Simulation summary

r2SCAN predicts that NaGe3P3 in Pmc21, #26 has a static dielectric constant ε_0 of 11.
r2SCAN+rVV10 gives ilmenite-type CuVO3 in R-3, #148 a static dielectric constant ε_0 of 36.